According to transition-state theory on r²SCAN+rVV10, the reaction Ru(cymene)(chd) → Ru(cymene)* + chd (with further changes of bonds; Ru(cymene)(chd) = (1,3-cyclohexadiene)(p-cymene)ruthenium) on TiN(111) with θ(O) = 1 at the next N sites and θ(H) = 1/3 on top of the O (lateral cell area 0.93 nm², under 10 Pa of gas) (remark: this method missed its lab check on sticking probabilities; crowded by its periodic images; other bonds change too; with estimated vibrations) has an Ea(from adsorbed state, 250 °C) in the Arrhenius rate law of 1.96 eV, a log10 of the attempt frequency for reaction from the adsorbed state in s⁻¹ at 250 °C of 14.0, a decadic logarithm of the rate coefficient in s⁻¹ for reaction out of the adsorbed state at 250 °C of -4.9, a lg(k_rev/s⁻¹), T = 250 °C of 7.3 and a log10 of the reactive sticking probability at 250 °C of -11.4. At the transition-state theory on optB88-vdW//r²SCAN+rVV10 level, the reaction O-H* + Ru(EtCp)(dmpd) → O-Ru(EtCp)* + Hdmpd (Ru(EtCp)(dmpd) = (2,4-dimethylpentadienyl)(ethylcyclopentadienyl)ruthenium) on amorphous WO3 with 4.1 OH per nm² (a model of tungsten's native oxide) (1.46 nm² cell, gas at 10 Pa) (remark: r2SCAN+rVV10 missed its lab check on sticking probabilities; a lower path may exist; one patch of a glass that a learned potential made; the saddle may be that of another motion) shows an Ea(from adsorbed state, 250 °C) in the Arrhenius rate law of 0.17 eV, a decadic logarithm of the rate coefficient in s⁻¹ for reaction out of the adsorbed state at 250 °C of 11.2, a lg(k_rev/s⁻¹), T = 250 °C of 10.1 and a log10 of the reactive sticking probability at 250 °C of 0.0. According to transition-state theory on r²SCAN+rVV10, the reaction Ru(EtCp)2 → C14H17Ru* + H* (by C-H scission; Ru(EtCp)2 = bis(ethylcyclopentadienyl)ruthenium) at a full inhibitor layer of butyl(dimethylamino)dimethylsilane (bound by SiMe2(nBu)(NMe2) → SiC8H20N* + ½ H2; 1.3 per nm²), less one molecule per cell, on clean Cu(111) surface (lateral cell area 1.48 nm², under 10 Pa of gas) (remark: not checked against measurements; an unconfirmed saddle; the inhibitors move aside, over an unknown barrier; with estimated vibrations) has an Ea(from adsorbed state, 250 °C) in the Arrhenius rate law of 1.36 eV, a log10 of the attempt frequency for reaction from the adsorbed state in s⁻¹ at 250 °C of 13.9, a decadic logarithm of the rate coefficient in s⁻¹ for reaction out of the adsorbed state at 250 °C of 0.8, a lg(k_rev/s⁻¹), T = 250 °C of 6.9 and a log10 of the reactive sticking probability at 250 °C of -7.8. According to transition-state theory on rev-vdW-DF2//r²SCAN+rVV10, the reaction C6H6N* + H2O → aniline + OH* at a full inhibitor layer of aniline (bound by aniline + OH* → C6H6N* + H2O; 3.8 per nm²) on disordered RuO2 layer on Ru(0001), with 3.8 OH per nm² (a model of ruthenium's native oxide) (1.57 nm² cell, gas at 10 Pa) (remark: r2SCAN+rVV10 missed its lab check on layers' densities and losses; a higher saddle may lie on the way; its electronic state is in doubt; one patch of a glass that a learned potential made) has an Ea(from adsorbed state, 250 °C) in the Arrhenius rate law of 1.15 eV, a decadic logarithm of the rate coefficient in s⁻¹ for reaction out of the adsorbed state at 250 °C of 1.5 and a log10 of the reactive sticking probability at 250 °C of -7.2. At the transition-state theory on rev-vdW-DF2//r²SCAN+rVV10 level, the reaction Co(CO)3(NO) → Co(CO)2(NO)* + CO* at a full inhibitor layer of (dimethylamino)trimethylsilane (bound by SiMe3(NMe2) → SiC5H14N* + ½ H2; 1.9 per nm²) on bare Ru(0001) (1.57 nm² cell, gas at 10 Pa) (remark: not checked against measurements; from a constrained structure, not a true saddle; the inhibitors move aside, over an unknown barrier; the top may be a constrained point on the way into the layer; with estimated vibrations) shows an Ea(from adsorbed state, 250 °C) in the Arrhenius rate law of 0.56 eV, a decadic logarithm of the rate coefficient in s⁻¹ for reaction out of the adsorbed state at 250 °C of 5.2, a lg(k_rev/s⁻¹), T = 250 °C of -19.7 and a log10 of the reactive sticking probability at 250 °C of -9.4. According to transition-state theory on r²SCAN+rVV10, the reaction O-H* + TiI4 → O-TiI3* + HI at a full inhibitor layer of (dimethylamino)trimethylsilane (bound by SiMe3(NMe2) + H* → SiC3H9* + C2H7N; 2.8 per nm²), less one molecule per cell, on amorphous SiO2 surface with an OH density of 4.1 nm⁻² (lateral cell area 1.45 nm², under 10 Pa of gas) (remark: not checked against measurements; one patch of a glass that a learned potential made; the slab has a lower form; with estimated vibrations) has an Ea(from adsorbed state, 400 °C) in the Arrhenius rate law of 0.74 eV, a log10 of the attempt frequency for reaction from the adsorbed state in s⁻¹ at 400 °C of 12.9, a decadic logarithm of the rate coefficient in s⁻¹ for reaction out of the adsorbed state at 400 °C of 7.4, a lg(k_rev/s⁻¹), T = 400 °C of 10.0 and a log10 of the reactive sticking probability at 400 °C of -6.9. At the transition-state theory on HSE06-D3(BJ)//r²SCAN+rVV10 level, the reaction WF6 → WF5* + F* at a full inhibitor layer of bis(dimethylamino)dimethylsilane (bound by SiMe2(NMe2)2 + H* → SiC4H12N* + C2H7N; 1.8 per nm²) on amorphous Al2O3 surface with an OH density of 7.2 nm⁻² (lateral cell area 1.11 nm², under 10 Pa of gas) (remark: not checked against measurements; from a constrained structure, not a true saddle; one patch of a glass that a learned potential made; other bonds change too; the slab has a lower form; the top may be a constrained point on the way into the layer; with estimated vibrations) shows an Ea(from adsorbed state, 400 °C) in the Arrhenius rate law of 0.19 eV, a decadic logarithm of the rate coefficient in s⁻¹ for reaction out of the adsorbed state at 400 °C of 9.2 and a log10 of the reactive sticking probability at 400 °C of -4.3. According to transition-state theory on optB88-vdW//r²SCAN+rVV10, the reaction Hf(NO3)4 → Hf(NO3)3* + NO3* at a full inhibitor layer of (dimethylamino)trimethylsilane (bound by SiMe3(NMe2) + H* → SiC3H9* + C2H7N; 2.5 per nm²), less one molecule per cell, on amorphous HfO2 surface with an OH density of 6.7 nm⁻² (lateral cell area 1.19 nm², under 10 Pa of gas) (remark: not checked against measurements; one patch of a glass that a learned potential made; with estimated vibrations) has an Ea(from adsorbed state, 250 °C) in the Arrhenius rate law of 0.32 eV, a decadic logarithm of the rate coefficient in s⁻¹ for reaction out of the adsorbed state at 250 °C of 10.0, a lg(k_rev/s⁻¹), T = 250 °C of 8.9 and a log10 of the site-normalized forward reaction rate in s⁻¹ at 250 °C, treating the reaction as irreversible of 4.0. According to transition-state theory on rev-vdW-DF2//r²SCAN+rVV10, the reaction Hf(MeCp)2Me2 → C14H19Hf* + H* (by C-H scission; Hf(MeCp)2Me2 = dimethylbis(methylcyclopentadienyl)hafnium) at a full inhibitor layer of aniline (bound by aniline → C6H6N* + ½ H2; 2.7 per nm²) on clean W(110) surface (lateral cell area 1.48 nm², under 10 Pa of gas) (remark: not checked against measurements; with estimated vibrations) has an Ea(from adsorbed state, 250 °C) in the Arrhenius rate law of 1.04 eV, a decadic logarithm of the rate coefficient in s⁻¹ for reaction out of the adsorbed state at 250 °C of 1.3, a lg(k_rev/s⁻¹), T = 250 °C of 5.9 and a log10 of the reactive sticking probability at 250 °C of -10.9. According to transition-state theory on optB88-vdW//r²SCAN+rVV10, the reaction Mo(cht)(CO)3 → Mo(cht)(CO)2* + CO* (Mo(cht)(CO)3 = tricarbonyl(cycloheptatriene)molybdenum) at a full inhibitor layer of acetic acid (bound by AcOH → C2H3O* + O* + ½ H2; 3.9 per nm²) on bare Mo(110) (1.54 nm² cell, gas at 10 Pa) (remark: not checked against measurements; a spectator ligand has slipped on or left its metal; from a constrained structure, not a true saddle; the top may be a constrained point on the way into the layer; with estimated vibrations) has an Ea(from adsorbed state, 250 °C) in the Arrhenius rate law of 1.16 eV, a decadic logarithm of the rate coefficient in s⁻¹ for reaction out of the adsorbed state at 250 °C of -1.5 and a log10 of the site-normalized forward reaction rate in s⁻¹ at 250 °C, treating the reaction as irreversible of -7.3. At the transition-state theory on rev-vdW-DF2//r²SCAN+rVV10 level, the reaction Hf(NMe2)4 → C8H23HfN4* + H* (by C-H scission, on the surface's metal atoms; Hf(NMe2)4 = tetrakis(dimethylamido)hafnium) on distorted cubic TaN(100), bare (lateral cell area 1.54 nm², under 10 Pa of gas) (remark: this method missed its lab check on sticking probabilities; a structure isn't fully relaxed; includes a rearrangement of the surface; its electronic state is in doubt; the ideal slab's distortion is peculiar to this cell) shows an Ea(from adsorbed state, 250 °C) in the Arrhenius rate law of 0.46 eV and a decadic logarithm of the rate coefficient in s⁻¹ for reaction out of the adsorbed state at 250 °C of 6.9. At the transition-state theory on optB88-vdW//r²SCAN+rVV10 level, the reaction Ru(EtCp)2 → C14H17Ru* + H* (by C-H scission; Ru(EtCp)2 = bis(ethylcyclopentadienyl)ruthenium) at a full inhibitor layer of acetic acid (bound by AcOH + OH* → C2H3O2* + H2O; 4.1 per nm²) on native oxide of molybdenum, modeled as amorphous MoO3 with 4.1 OH per nm² (lateral cell area 1.46 nm², under 10 Pa of gas) (remark: not checked against measurements; a structure isn't fully relaxed; its electronic state is in doubt; one patch of a glass that a learned potential made; other bonds change too; the reference layer relaxed to a lower form; with estimated vibrations) shows an Ea(from adsorbed state, 250 °C) in the Arrhenius rate law of 0.73 eV, a decadic logarithm of the rate coefficient in s⁻¹ for reaction out of the adsorbed state at 250 °C of 5.3 and a log10 of the site-normalized forward reaction rate in s⁻¹ at 250 °C, treating the reaction as irreversible of -0.7.